Simulation summary

With scalar-relativistic PBE0, we obtain for a single gas-phase pair of neutral C and Sb atoms (pair energy minus the sum of the isolated-atom energies, lowest state found) (remark: not checked against measurements) a pair potential V(r) at r = 0.5 Å of 661.6 eV, a pair potential V(r) at r = 0.6 Å of 375.3 eV, a pair potential V(r) at r = 0.7 Å of 221.4 eV, a pair potential V(r) at r = 0.8 Å of 136.0 eV, a pair potential V(r) at r = 0.9 Å of 86.29 eV and a pair potential V(r) at r = 1 Å of 55.00 eV.

Calculations on a single gas-phase pair of neutral Li and Pd atoms (pair energy minus the sum of the isolated-atom energies, lowest state found) with scalar-relativistic PBE0 (remark: not checked against measurements) yield a pair potential V(r) at r = 1.4 Å of 2.709 eV, a pair potential V(r) at r = 1.5 Å of 1.266 eV, a pair potential V(r) at r = 1.6 Å of 0.294 eV and a pair potential V(r) at r = 1.8 Å of -0.814 eV.

Calculations on an isolated pair of neutral Cr and Ag atoms (lowest electronic state found, relative to the separate atoms) with scalar-relativistic PBE0 (remark: not checked against measurements) yield a pair potential V(r) at r = 0.25 Å of 11454.9 eV, a pair potential V(r) at r = 0.3 Å of 7389.7 eV, a pair potential V(r) at r = 0.35 Å of 4966.0 eV, a pair potential V(r) at r = 0.4 Å of 3464.2 eV, a pair potential V(r) at r = 0.45 Å of 2488.7 eV and a pair potential V(r) at r = 0.5 Å of 1838.2 eV.

With scalar-relativistic MP2, we obtain for a single gas-phase pair of neutral K and Rb atoms (pair energy minus the sum of the isolated-atom energies, lowest state found) (remark: not checked against measurements) a pair potential V(r) at r = 0.4 Å of 2527.1 eV, a pair potential V(r) at r = 0.45 Å of 1793.3 eV, a pair potential V(r) at r = 0.5 Å of 1303.9 eV, a pair potential V(r) at r = 0.6 Å of 751.8 eV, a pair potential V(r) at r = 0.7 Å of 474.6 eV and a pair potential V(r) at r = 0.8 Å of 314.7 eV.